crystal, symmetry, system, method, remark, result
AuIn5Te8, P-42m, -, r2SCAN+rVV10, -, hole mass (in the ab plane) 0.54 m_e; hole mass (along c) 1.8 m_e
Hf2CuZn3, Pmm2, -, r2SCAN, -, plasma frequency 4.82 eV; rms Fermi velocity 4.62 ×10⁵ m/s; resistivity times mean free path 10.3 ×10⁻¹⁶ Ω m²; lowest plasma frequency 3.99 eV; highest plasma frequency 5.84 eV; resistivity times mean free path along best axis 6.91 ×10⁻¹⁶ Ω m²
C15H10Cl2N4O2, P-1, -, r2SCAN+rVV10, -, volume 10.8 Å³ per atom
Li4Y3NpTe8, R-3m, -, r2SCAN+rVV10, -, electron density of states mass 0.62 m_e; effective density of conduction states at 300 K 1.2e+19 per cm³; distance to the next conduction band of its spin 0.00 eV; distance to the conduction bottom of the other spin 0.13 eV; hole mass 0.60 m_e; hole density of states mass 1.5 m_e
PdPtAuBi, F-43m, -, r2SCAN, -, states at the Fermi level 0.51 per eV per atom
Na3USn2Te6, C2/m, -, r2SCAN+rVV10, -, distance to the next valence band of its spin 0.02 eV
La3N2S, P-3m1, -, r2SCAN, -, wavelength (dip in reflectance) 680 nm; reflectance (dip in reflectance) 6 %
RuI2Br, Amm2, 99Ru Mössbauer parameters, r2SCAN+rVV10, -, isomer shift against Ru metal (Ru) -0.69 mm/s; quadrupole coupling (Ru) 1.13 mm/s; field gradient Vzz (Ru) 14.6 ×10²¹ V/m²; field gradient's asymmetry (Ru) 0.09
MnAs4, C2/m, -, r2SCAN, "metallic, and in good metals electrons carry most of the heat", bulk over shear modulus 1.41; longitudinal sound speed 3.76 km/s; transverse sound speed 2.27 km/s; mean sound speed 2.51 km/s; Debye temperature 270 K; minimum lattice thermal conductivity 0.60 W/(m K)
SrRhGe3, I4mm, -, r2SCAN, -, states at the Fermi level per eV per atom of its element (Sr 4d) 0.22; states at the Fermi level per eV per atom of its element (Rh 4d) 0.39; states at the Fermi level per eV per atom of its element (Ge 4s) 0.045; states at the Fermi level per eV per atom of its element (Ge 4p) 0.27
SrFe3Ge2, P63/mmc, -, r2SCAN, -, "electrons per atom (filled shells, Fe 3d) 6.8; band centre from the Fermi level (filled shells, Fe 3d) -2.48 eV; electrons per atom (filled shells, Ge 4s) 1.6; band centre from the Fermi level (filled shells, Ge 4s) -9.01 eV; electrons per atom (filled shells, Ge 4p) 3.5; band centre from the Fermi level (filled shells, Ge 4p) -3.14 eV"
Rb2Au2ZrTe4, C222, -, r2SCAN+rVV10 shifted to the HSE06 gap, -, theoretical onset above band gap 0.24 eV; onset of direct absorption at 10 per μm 2.34 eV; direct absorption at 589 nm 2.8 per μm; efficiency of an ideal solar cell 0.5 μm thick by direct absorption 19.2 %
RuIrSi2, Cm, 99Ru Mössbauer parameters, r2SCAN, -, isomer shift against Ru metal (Ru) -0.47 mm/s; quadrupole coupling (Ru) -0.50 mm/s; field gradient Vzz (Ru) -6.49 ×10²¹ V/m²; field gradient's asymmetry (Ru) 0.19
Ni2CuAl, P4/mmm, -, r2SCAN, -, states at the Fermi level 0.23 per eV per atom
CaSc5In6, Immm, -, r2SCAN, -, reflectance (450 nm) 55 %; reflectance (550 nm) 53 %; reflectance (633 nm) 54 %; reflectance (650 nm) 54 %
Cu3AuAl2, C2/m, -, r2SCAN, -, states at the Fermi level 0.22 per eV per atom
CsCo2Cl6, C2/m, -, r2SCAN+U+rVV10, -, mean Bader charge (Cs) 0.89 e; mean Bader charge (Co) 1.28 e; mean Bader charge (Cl) -0.57 e
Mg4TaNb3N8, R-3m, -, r2SCAN, -, states at Fermi level with spin-orbit coupling 0.30 per eV per atom; cohesive energy with spin-orbit coupling 5.72 eV/atom
Fe2Rh9Pd, P4/mmm, -, r2SCAN, -, mean Bader charge (Fe) 0.79 e; mean Bader charge (Rh) -0.17 e; mean Bader charge (Pd) -0.07 e
Tl2Mn2SnS6, C2/m, -, r2SCAN, -, mean Bader charge (Tl) 0.63 e; mean Bader charge (Mn) 1.35 e; mean Bader charge (Sn) 1.69 e; mean Bader charge (S) -0.94 e
PtGa2Al, Cmcm, -, r2SCAN, -, quadrupole coupling size (Al) 16.0 MHz; highest NQR line (Al) 4.36 MHz
Cu3GaGe, Pmmn, -, r2SCAN, -, interband ε2 (0.5 eV) 75; interband ε2 (0.75 eV) 47; interband ε2 (1 eV) 53; interband ε2 (1.25 eV) 38; interband ε2 (1.5 eV) 34; interband ε2 (2 eV) 22
YbH2, Pnma, -, r2SCAN, -, mean Bader basin volume (Yb) 15.6 Å³; mean Bader basin volume (H) 8.6 Å³
Ti4Rh2In5, P2/m, -, r2SCAN, -, mean Bader basin volume (Ti) 11.7 Å³; mean Bader basin volume (Rh) 20.5 Å³; mean Bader basin volume (In) 23.7 Å³
C2H4Ba2F2O6S2, P21/c, -, r2SCAN+rVV10, -, formation energy -1.79 eV per atom
Ba2CaGaTe5, Cmc21, -, r2SCAN+rVV10, -, formation energy -1.41 eV per atom
Sc3Ni4Al2, C2/m, -, r2SCAN, -, absorption of a small sphere in water (400 to 700 nm) 18 μm²/μm³; absorption of a small sphere in water (700 to 1350 nm) 6.1 μm²/μm³
CaRh6Bi4, P-6m2, -, r2SCAN, -, states at Fermi level with spin-orbit coupling 0.51 per eV per atom
GaCr2O6, P42/mnm, -, r2SCAN+U, -, reflectance (450 nm) 15 %; reflectance (550 nm) 8 %; reflectance (633 nm) 17 %; reflectance (650 nm) 21 %
chromium(II) orthosilicate, Fddd, -, r2SCAN+U shifted to the HSE06 gap, -, onset of direct absorption at 1 per μm 4.22 eV; theoretical onset above band gap 0.28 eV; onset of direct absorption at 10 per μm 5.35 eV; direct absorption at 589 nm 0.00 per μm; efficiency of an ideal solar cell 0.5 μm thick by direct absorption 0.0 %
(BCl3)(BI2Cl), Pm, -, r2SCAN with spin–orbit coupling, -, valence spin splitting 35 meV; conduction spin splitting 0.00 meV
YRhIrIn, F-43m, -, r2SCAN, -, wavelength (dip in reflectance) 510 nm; reflectance (dip in reflectance) 42 %